{"compound": "ErOF", "space_group": "P4/nmm, No. 129", "method": "DFT (PBEsol)", "maximum local spin moment [μ_B]": 2.870}
{"compound": "BiAsSe", "space_group": "C2/m, No. 12", "method": "rVV10", "computed band gap [eV]": 0.00}
{"compound": "Ca2SnGeSe4", "space_group": "P2/m", "system": "-0.75% biaxial strain in the (001) plane", "method": "HSE06 hybrid DFT", "lowest optical-branch frequency at the BZ center (negative for an imaginary mode) [cm-1]": -44.14}
{"compound": "ordered Rb0.5Cs0.5Au2P", "space_group": "I-4m2, No. 119", "method": "GW (G0W0 from r2SCAN)", "computed minimum direct band gap [eV]": 1.398}